Calculated properties

| Formula | Symmetry | Functional | Remark | Result |
|---|---|---|---|---|
| Al₂GaN₃ | P3m1 | PBEsol | without LO-TO splitting | highest zone-center phonon 773 cm⁻¹ |
| NaLi2MnF6 | P21/c | r2SCAN | - | calculated gap between filled and empty bands at the mesh's k-points, which can be wider than the band gap (0 if under 0.1 eV) 1.47 eV |